First-principles data

## EuHfO3Cl [C2/m]
r2SCAN results
Cl quadrupolar coupling constant CQ (absolute value): 3.90 MHz
frequency of the uppermost Cl NQR line: 2.05 MHz

## SrCmAtO6 [P-31c]
HSE06 results
computed bandgap energy: 1.89 eV